DFT results

| compound | space group | system | method | remark | result |
|---|---|---|---|---|---|
| O vacancy near the amorphous ZrO<sub>2</sub>/amorphous Al<sub>2</sub>O<sub>3</sub> interface | - | 3.0 Å from interface 1 in a-Al<sub>2</sub>O<sub>3</sub>, coordinated by 3 Al | HSE06 | one site in one model | net spin magnetic moment in charge state +2 0.00 μ_B; shortest Al-Al distance across the vacancy in charge state +2 3.30 angstrom |
| amorphous In-Ga-Zn oxide (In:Ga:Zn = 5:1:6) | - | O atom (bonded to 1 In and 3 Zn at 1.99 to 2.11 Å), defect-free, quenched sample 4 | r2SCAN | such values missed their lab check; a learned potential made the glass | ¹⁷O QCC (C_Q) -2.45 MHz; asymmetry parameter of the nuclear quadrupole interaction 0.35 |
| unsupported (111) nanosheet comprising 5 cationic layers of orthorhombic Pbcn-HfO<sub>2</sub> | - | Miller indices refer to a 4.9 × 5.7 × 5.2 Å cell, 2 O per 48 Å² cell on each surface replaced by 2 F each | LDA on r2SCAN+rVV10 geometries | not checked against measurements | surface energy (mean of both faces, relative to the crystal and free HF and H2O at 0 K) -0.14 J m⁻²; formation energy relative to bulk monoclinic P21/c and gas-phase HF and H<sub>2</sub>O at 0 K 141.6 meV per cation; ΔE<sub>bulk</sub> of the parent phase relative to the m-phase (P21/c) 184.9 meV per cation; oxygen-to-fluorine substitution energy of the bare film per O replaced by 2 F (reactant HF, byproduct H<sub>2</sub>O, negative if favorable) -2.576 eV; vacuum-level difference ΔE<sub>vac</sub> between the two sides (absolute value) 0.00 eV |
| IGZO (InGaZnO<sub>4</sub>) | P2/m, monoclinic | pair made of a fluorine dopant on an oxygen site and a lithium dopant on a zinc site (F<sub>O</sub>–Li<sub>Zn</sub>), Ga and Zn ordered in rows, charge +1, spin 1/2, on the O site with 3 In and 1 Zn at a mean 2.12 Å, about Cs symmetry, nucleus: Zn with 4 O at 1.93 to 1.98 Å, 2.53 Å from the atom with the most spin | HSE06 | the isotropic part lacks core polarization | a<sub>iso</sub>(⁶⁷Zn) -18.1 MHz; ⁶⁷Zn anisotropic hyperfine constant b (A∥ = a + 2b) 2.20 MHz |
| a-InGaZnO (In:Ga:Zn = 5:1:3) | - | O atom (neighbours In at 2.07 Å (which has 5 O), In at 2.12 Å (6 O), In at 2.23 Å (5 O), In at 2.28 Å (5 O); 2.43 Å from the defect) at an O vacancy (charge +2; the missing O was bonded to 3 In; nearest metals In at 2.1 Å, In at 2.4 Å, In at 2.5 Å, Ga at 3.1 Å and Zn at 3.5 Å) | HSE06 ΔSCF on r2SCAN geometries | not checked against measurements; a learned potential made the glass; without the cell's charged background, about 0.2 eV higher per unit of positive charge | oxygen 1s core-level binding energy minus its mean value in the film without defects 0.33 eV |
| a-InGaZnO (In:Ga:Zn = 2:2:1) | - | O atom (bonded to 2 In and 1 Ga; 3.38 Å from the defect) at interstitial H (charge -1; as H on metal; nearest metals In at 1.8 Å, Ga at 2.7 Å, In at 2.9 Å, Ga at 3.3 Å and Ga at 3.7 Å) | HSE06 on r2SCAN geometries | such values missed their lab check; a learned potential made the glass; usually not the lowest form at this charge; includes a lasting rearrangement of the glass | ¹⁷O QCC (C_Q) 6.56 MHz |
| two-atom system of uncharged Sc and I in free space | - | lowest electronic state found, classical scattering, repulsive part of the potential, vs. center-of-mass energy | scalar-relativistic CCSD(T) | not checked against measurements; less sure, as one determinant describes the pair poorly | elastic momentum-transfer cross section Q<sub>m</sub> at 3000 eV 0.744 Å² |
| Ag(100) + 12.0 Cl/nm² (adsorbed on the bare surface) | - | removal of one surface atom as Ag(g), surface area of 1.33 nm² per cell | rev-vdW-DF2//r2SCAN+rVV10 | not checked against measurements; a rebuilt layer, which a real surface needn't reach; an upper bound | E<sub>removal</sub> (easiest site found, any ligands from the surface) 2.61 eV |
| HfZrO4 | Pc | C on O's site next to a vacancy of O, polar orthorhombic phase, Hf and Zr in alternate (001) planes, charge 0, on the O site with 2 Zr at 2.03 to 2.16 Å and 1 Hf at 2.13 Å and the O site with 2 Zr at 2.04 to 2.16 Å and 1 Hf at 2.13 Å | r2SCAN | such values missed their lab check | initial-state O 1s core-level binding energy shift relative to the pristine crystal for an atom 2.6 Å from the defect center -0.12 eV; initial-state O 1s core-level binding energy shift relative to the pristine crystal for an atom 2.8 Å from the defect center 0.18 eV; initial-state O 1s ΔBE referenced to the defect-free host (1 atom, distance to defect center 2.9 Å, algebraic minimum over 2 nonequivalent sites at that distance) -0.08 eV; initial-state O 1s core-level binding energy shift relative to the pristine crystal for an atom 2.9 Å from the defect center (higher value of 2 inequivalent site types at that distance) -0.02 eV; initial-state O 1s core-level binding energy shift relative to the pristine crystal for an atom 3.0 Å from the defect center 0.16 eV; initial-state O 1s core-level binding energy shift relative to the pristine crystal for an atom 3.1 Å from the defect center 0.05 eV |
| α-germanium | - | substitutional silver impurity (Ag<sub>Ge</sub>), at the measured lattice, charge -3, atom: Ge with 1 Ag at 2.42 Å and 3 Ge at 2.43 Å, 2.4 Å from the defect | HSE06 ΔSCF on r2SCAN geometries | such values missed their lab check; one k-point can split like atoms by about 0.3 eV | Ge 2p XPS chemical shift relative to the defect-free host -1.34 eV |
| the gas-phase reaction [BaH2]2 → 2 BaH2 | - | - | r2SCAN-D4//PBE0-D3(BJ) | not checked against measurements | ΔH_298K of dissociation 238.7 kJ mol⁻¹ |
| non-crystalline Si<sub>3</sub>N<sub>4</sub> with 4.3 surface NH<sub>2</sub> and 4.3 surface NH per square nanometer | - | reaction [C4H10O3Si]H* + MoO2Cl2 → [C4H10O3Si]MoO2Cl* + HCl at a full inhibitor layer of butyltrihydroxysilane (bound by Si(nBu)(OH)3 + NH2* → SiC4H11O3* + NH3; 3.4 per nm²), less one molecule per cell,, surface cell area 1.16 nm², p = 10 Pa | transition-state theory on optB88-vdW//r2SCAN+rVV10 | not checked against measurements; its edge-sharing tetrahedra may be unusually reactive; one patch of a glass that a learned potential made; the reference layer relaxed to a lower form; the slab has a lower form; with estimated vibrations | log10 of the surface reaction rate constant relative to the adsorbed state, k in s⁻¹, T = 400 °C 5.1 |
| Al(CH<sub>3</sub>CH(CH<sub>2</sub>)CH<sub>3</sub>)/CoAl(110) (Al/Co-terminated) | - | - | rev-vdW-DF2 | - | shortest adsorbate-to-substrate Al–Co bond distance 2.37 angstrom; shortest Al-Al bond length at the adsorbate/surface interface 2.78 angstrom; intra-adsorbate Al–C bond length 1.98 angstrom; maximum C-C bond length within the adsorbate 1.54 angstrom |
| clean alpha-phase Al<sub>2</sub>O<sub>3</sub>(0001) substrate after SF<sub>4</sub> adsorption | - | coverage 0.73 per nm², reacted: split into SF3 (on O) and F (on Al), 1 S-F bond opened | rev-vdW-DF2//r2SCAN+rVV10 | not checked against measurements; other products may be lower | adsorption energy of the reacted state relative to the gas-phase molecule (negative if exothermic) -1.82 eV |
| two-atom system of uncharged In and Xe in free space | - | lowest state found, referenced to the free atoms | scalar-relativistic r2SCAN | not checked against measurements | energy relative to the separated atoms at R = 2.4 Å 2.193 eV; energy relative to the separated atoms at R = 2.6 Å 1.087 eV; energy relative to the separated atoms at R = 2.8 Å 0.507 eV; energy relative to the separated atoms at R = 3 Å 0.209 eV; energy relative to the separated atoms at R = 3.25 Å 0.039 eV; energy relative to the separated atoms at R = 3.5 Å -0.023 eV |
| non-defect Si-O bond near the interface of a-SiO<sub>2</sub> covered by a-HfO<sub>2</sub> | - | 1.3 Å into the amorphous SiO2 from interface 1, total charge 0, reaction: Si-O + HF → Si-F + H-O | RPBE | one path at one site in one model; an end point may not be fully relaxed; more than one step, with one saddle converged; the path dips below its start; not checked against measurements | E<sub>TS</sub> − E<sub>IS</sub> 1.57 eV |